Computed values

When the reaction SiH3CH3(g) → SiH2CH3* + H* (dissociative adsorption) at neighbouring atoms of two dimers in one row (bare Si and bare Si) on hydrogen-passivated (2×1) reconstruction of the silicon (001) surface, outside the reaction site (2.36 nm² supercell) is calculated with transition-state theory on rev-vdW-DF2//r2SCAN+rVV10 (remark: r2SCAN+rVV10 missed its lab check on barriers), the log10 k (s⁻¹) for barrier crossing from the adsorbed state, 800 °C is 11.9 and the log10 k (s⁻¹) for barrier crossing from the adsorbed state, 1000 °C is 12.0.
We ran transition-state theory on RPBE//r2SCAN+rVV10 on the reaction O-SiHCl2* + H2O + H2O → O-SiHCl(OH)* + HCl + H2O (co-reactant's ligand exchange; following O-H* + SiHCl3 → O-SiHCl2* + HCl; the grafted Si is bonded to one O of the surface) on α-cristobalite SiO2(101) with 4.9 single silanols per nm² (1.63 nm² cell) (remark: r2SCAN+rVV10 missed its lab check on barriers; a higher saddle may lie on the way; the products lie above the transition state) and found that its log10 k (s⁻¹) for barrier crossing from the adsorbed state, 100 °C is 2.6, its log10 k (s⁻¹) for barrier crossing from the adsorbed state, 200 °C is 4.5, its log10 k (s⁻¹) for barrier crossing from the adsorbed state, 300 °C is 5.8 and its log10 k (s⁻¹) for barrier crossing from the adsorbed state, 400 °C is 6.6.